Calculations on an Se-substituted N dangling bond with two Si back-bonds near the Si₃N₄/polar Al₀.₂₅Ga₀.₇₅N interfaces (1.8 Å into the amorphous Si3N4 from interface 2, the N face, (000-1), of Al0.25Ga0.75N against Si3N4) with HSE06 (remark: one site in one model; shallow levels aren't counted) yield a thermodynamically stable charge state for EF at the Al₀.₂₅Ga₀.₇₅N valence band maximum of 2 e and a q(EF = E_CBM), Al₀.₂₅Ga₀.₇₅N of 0.00 e.